Zn2CuAg (space group Imma)
functional: r2SCAN
remark: doubtful: the cell and its end members may not have kept one structure
energy of mixing from ZnAg and ZnCu in the Fd-3m structure: 36.25 meV/atom